DFT results

## t-HfO₂, -1% isotropic strain within the (001) plane
PBEsol results
ε⊥ (normal to the (001) plane): 0.450 %